First-principles data

Crystal & Space group & Theory & Volume [Å³/atom] \\
\hline
Sr$_{4}$H$_{5}$F$_{3}$ & P$\bar{4}$3m & r²SCAN & 16.5 \\